DFT results

Within DFT-r2SCAN, Al on the Co site at the coincidence interface between B20 CoSi(001) and N-terminated TiN(111) (solute on the most open Co site, one per 1.15 nm², 6:15 cell match, 0° rotation, TiN strain 1.5% and -2.4%) (remark: not checked against measurements; an idealized interface, with no sites tried inside the TiN; r2SCAN probably overstates its magnetism; may not be fully relaxed; the host has moments that may be an artifact; the interface was relaxed in a higher electronic state) is found to have a segregation energy from a substitutional site in bulk CoSi (negative if bound) of -2.10 eV.